- R-Nb2O5, (100) face, outermost layer O, subsurface NbO, from the bulk band edges: DFT-HSE06 electron affinity 4.25 eV [observed: Nb2O5 (phase not stated): electron affinity 4.25 eV]
- NaPrTe2 [Fd-3m], V on Pr's site: r²SCAN+rVV10 with HSE06 band edges zero phonon line (electron capture at charge 0) 0.83 eV, relaxation energy (electron capture at charge 0) 0.29 eV, mean phonon energy (electron capture at charge 0) 14 meV, lower bound on the Huang Rhys factor (electron capture at charge 0) 20.6, classical barrier to nonradiative capture (electron capture at charge 0) 0.25 eV, emission peak if radiative (electron capture at charge 0) 0.54 eV
- Mn3Nb6O11 [P-3m1]: r²SCAN+U energy above hull 0.0 meV/atom, density 6.08 g/cm³
- AlZn2CuS4 [I-42m], neutral S vacancy, S-rich: DFT-r2SCAN unrelaxed formation energy 4.65 eV, change of net moment 0.0 μB
- CaIn5O8 [F-43m], (100) surface, ending in half a plane of In over 2 O: DFT-r2SCAN work function 3.82 eV
- CaSr5Se6 [C2/m], (010) face, outermost layer Sr2Se2, subsurface SrCaSe2, from the bulk band edges: DFT-HSE06 ionization potential 4.98 eV
- SrAs3 [C2/m], (11-1) face, outermost layer As, subsurface As and Sr: r²SCAN+rVV10 surface energy 0.86 J/m2
- diamond cubic Si, H interstitial defect: DFT-HSE06 transition level above valence band (+1/-1) 0.80 eV, transition level below conduction band (+1/-1) 0.35 eV